Q: What does HISS give for a Si dangling bond (backed by three O) near the interface of SiO2 on Si(110) (4.3 Å into the amorphous SiO2 from interface 2, total charge 0, reaction: Si-H + H2O → Si-OH + H2) (remark: one path at one site in one model; may include a change elsewhere in the stack; not checked against measurements)?
A: The ΔE_TS relative to a lone neutral passivated DB and H2O gas is 1.52 eV and the relative energy of the final state (zero = neutral passivated site alone + H2O gas) is -0.78 eV.

Q: What does HSE06 give for a Si dangling bond (backed by three Si, a centre of the Pb family) near the interface of SiO2 on Si0.75Ge0.25(110) strained to Si (0.7 Å into the Si0.75Ge0.25 from interface 2, total charge 0, reaction: Si-H + H2O → Si-OH + H2) (remark: one path at one site in one model; the bonds that change differ from those named; not checked against measurements)?
A: The ΔE_TS relative to a lone neutral passivated DB and H2O gas is 1.94 eV.